First-principles data

Calculations on CaCdZnSe3 in No. 156 with MACE-MPA-0 (machine-learned potential) yield a frequency of the lowest Γ-point optical mode (negative values denote imaginary frequencies) of 21.65 cm⁻¹.
Calculations on Ag9InSn2 in No. 187 with PET-OMat-S (machine-learned potential) yield a frequency of the lowest Γ-point optical mode (negative values denote imaginary frequencies) of 10.26 cm⁻¹.
With PBEsol, we obtain for Zn4Te3S in No. 215 (ε_biax = -2.4% in the (001) plane, all other strains zero) a frequency of the lowest Γ-point optical mode (negative values denote imaginary frequencies) of 50.22 cm⁻¹.
Calculations on Sc2InN3 in No. 164 (at 1.5 GPa) with PBE yield a frequency of the lowest Γ-point optical mode (negative values denote imaginary frequencies) of 115.0 cm⁻¹, an ε∞ (isotropic average) of 9.501, a mean long-wavelength refractive index of 3.082 and a birefringence (ne − no) of -0.052.
With MACE-MPA-0+D3(BJ) (machine-learned potential), we obtain for Bi3GaO6 in No. 146 a frequency of the lowest Γ-point optical mode (negative values denote imaginary frequencies) of 77.76 cm⁻¹.
With PET-MAD-S 1.6 (machine-learned potential), we obtain for TiVC2 in Pmmm a frequency of the lowest Γ-point optical mode (negative values denote imaginary frequencies) of -299.8 cm⁻¹.
With PET-OMat-S (machine-learned potential), we obtain for VNi2Pb in Fm-3m a frequency of the lowest Γ-point optical mode (negative values denote imaginary frequencies) of 105.8 cm⁻¹.
With PBE, we obtain for CaLaFe2O6 in No. 225 a frequency of the lowest Γ-point optical mode (negative values denote imaginary frequencies) of -158.4 cm⁻¹.
With r2SCAN, we obtain for NiHg4 in Im-3m (at 6 GPa) a frequency of the lowest Γ-point optical mode (negative values denote imaginary frequencies) of 29.78 cm⁻¹.
Calculations on ScAlO3 (scandium orthoaluminate) in No. 161 (at 6 GPa) with MACE-MPA-0 (machine-learned potential) yield a frequency of the lowest Γ-point optical mode (negative values denote imaginary frequencies) of 234.4 cm⁻¹.
Calculations on SnSi3C4 in P-43m (-1% uniaxial strain along [111]) with GFN1-xTB (tight binding) yield a frequency of the lowest Γ-point optical mode (negative values denote imaginary frequencies) of 189.2 cm⁻¹.
With SevenNet-0 (machine-learned potential), we obtain for a 2D sheet of PtS (platinous sulfide) a frequency of the lowest Γ-point optical mode (negative values denote imaginary frequencies) of 62.65 cm⁻¹.
With PBEsol, we obtain for Pb3Hg3Zn2Se8 in No. 35 a frequency of the lowest Γ-point optical mode (negative values denote imaginary frequencies) of -25.54 cm⁻¹.
Calculations on LaSb2FeO6 in No. 146 with PET-OMat-S (machine-learned potential) (remark: doubtful: it relaxed to a cell whose proportions differ from the given one's by over 8%) yield a frequency of the lowest Γ-point optical mode (negative values denote imaginary frequencies) of 41.01 cm⁻¹.
Calculations on Ag2PtF6 in No. 164 with r2SCAN yield a frequency of the lowest Γ-point optical mode (negative values denote imaginary frequencies) of -101.1 cm⁻¹, an ε∞ (isotropic average) of 3.658, a mean long-wavelength refractive index of 1.913 and a birefringence (ne − no) of -0.043.
With AM05, we obtain for cubic dimagnesium germanide a frequency of the lowest Γ-point optical mode (negative values denote imaginary frequencies) of 215.5 cm⁻¹.
With PET-MAD-S 1.6 (machine-learned potential), we obtain for Ga2PSb in P-4m2 a frequency of the lowest Γ-point optical mode (negative values denote imaginary frequencies) of 78.44 cm⁻¹.
With CHGNet 0.3.0 (machine-learned potential), we obtain for a sheet of ReTe2 a frequency of the lowest Γ-point optical mode (negative values denote imaginary frequencies) of 90.91 cm⁻¹.
With r2SCAN+D4, we obtain for AlBiO3 in No. 148 (-1.2% isotropic strain within the (0001) plane) a frequency of the lowest Γ-point optical mode (negative values denote imaginary frequencies) of 111.0 cm⁻¹.
Calculations on Ni2FeSi in Fm-3m (on the lattice of Ru2FeSi) with MACE-MPA-0 (machine-learned potential) yield a frequency of the lowest Γ-point optical mode (negative values denote imaginary frequencies) of 106.6 cm⁻¹.
Calculations on Fe3Pt3PdNi5 in No. 6 with EAM (force field) yield a frequency of the lowest Γ-point optical mode (negative values denote imaginary frequencies) of 58.47 cm⁻¹.
With MACE-MPA-0 (machine-learned potential), we obtain for TaVN2 in No. 44 a frequency of the lowest Γ-point optical mode (negative values denote imaginary frequencies) of 174.7 cm⁻¹.
With PET-MAD-S 1.6 (machine-learned potential), we obtain for InGaAs2 in No. 156 (-0.75% isotropic strain within the (11-20) plane) a frequency of the lowest Γ-point optical mode (negative values denote imaginary frequencies) of 52.50 cm⁻¹.
Calculations on InSbSTe2 in R3m with r2SCAN+rVV10 yield a frequency of the lowest Γ-point optical mode (negative values denote imaginary frequencies) of 32.89 cm⁻¹.